crystal  symmetry  system  functional  atomic volume [Å3/atom]
SnZnSe2  P4/mmm  -  r2SCAN meta-GGA  23.1
CSe₂  Cmce, no. 64  at 4 GPa  r2SCAN+D3(BJ)  22.3